First-principles data

| Formula | Space group | System | Theory | Remark | Result |
|---|---|---|---|---|---|
| Ba2NbO9P2F | P2_1 | - | r²SCAN | without LO-TO splitting | highest phonon wavenumber at q = 0 (without LO–TO splitting) 1147 cm⁻¹ |
| AlGaMgTeSe3 | P1 | evaluated at temperature T = 300 K | r2SCAN+rVV10 | - | third-order force as a percentage of the second-order force for classical thermal displacements 18; percentage contribution of four-phonon processes to the scattering of heat-carrying phonons 7; percentage contribution of tunneling to thermal conductivity 1 |